| Crystal | Space group | Method | Lowest optical-branch frequency at the BZ center (negative for an imaginary mode) [cm-1] |
|---|---|---|---|
| CoAgCu₂ | No. 25 | SevenNet-0 (machine-learned potential) | 51.24 |
| Ru₃IrNiAl₅ | No. 99 | SevenNet-l3i5 (machine-learned potential) | 49.33 |